Simulation summary

[LDA on rescaled PBEsol geometries] CoSi₂, close-packed B-type step (triangular microfacet) on the (111) surface, fluorite structure, unreconstructed, terraces terminated by a complete Si-Co-Si trilayer, single-layer step, from vicinal (553) with terrace width 14.1 Å, third most stable edge termination in PBEsol at mid-range chemical potentials, lowest-coordinated atom 4-fold Co, Si deficit of 1 per period relative to bulk plus terraces (remark: the same calculation in r2SCAN+rVV10 missed its lab check): step formation energy per period at chemical potentials midway between the elemental limits = 1664 meV, ledge energy per unit length at the centre of the chemical potential window set by the pure elements = 445.2 meV/Å, cobalt-rich step-edge formation energy per repeat (μ_Co at its pure-element value) = 1203 meV, silicon-rich step-edge formation energy per repeat (μ_Si at its pure-element value) = 2126 meV
[r²SCAN+rVV10 on rescaled PBEsol geometries] AlRu in Pm3̄m, no. 221, [11̄0]-oriented step edge on the (110) face, (5 5 1̄) vicinal, 14.9 Å terraces, step height 1 layer, no reconstruction, 2nd-lowest-energy edge termination (PBEsol, midpoint μ), min. CN = 7 at Ru, Al deficit 0.5 atoms/period vs bulk + terraces (remark: this method missed its lab check; run without spin, though a magnetic state lies lower): step formation energy per period at chemical potentials midway between the elemental limits = 1668 meV, ledge energy per unit length at the centre of the chemical potential window set by the pure elements = 395.8 meV/Å, ruthenium-rich step-edge formation energy per repeat (μ_Ru at its pure-element value) = 1318 meV, aluminum-rich step-edge formation energy per repeat (μ_Al at its pure-element value) = 2019 meV
[r²SCAN+rVV10 on rescaled PBEsol geometries] MoSi₂, [33̄1]-oriented step edge on the (110) face, C11b structure, unreconstructed, one layer high, from the vicinal (3 2 -3) surface with terraces 5.6 Å wide (remark: this method missed its lab check): energy to form one repeat length of step edge = 1202 meV, ledge energy per unit length = 153.5 meV/Å
[RPBE on rescaled PBEsol geometries] TiN in Fm3̄m, no. 225, [010]-oriented step edge on the (100) face, obtained from the unreconstructed stepped (301) surface with single-layer steps and 6.3 Å terraces (remark: the same calculation in r2SCAN+rVV10 missed its lab check): energy to form one repeat length of step edge = 871 meV, ledge energy per unit length = 203.5 meV/Å